DFT results

At the r2SCAN+rVV10 level, the reaction O-Sn(NMe2)3* → O-SnH(NMe2)2* + MeN=CH2 (β-hydride elimination; following O-H* + Sn(NMe2)4 → O-Sn(NMe2)3* + HNMe2; the grafted Sn is bonded to one O of the surface) on α-cristobalite SiO2(101) with 4.9 single Si-OH groups per nm² (lateral cell area of 1.63 nm²) (remark: not checked against measurements) shows a reaction energy (to the separated products, at the best site found) of 1.37 eV.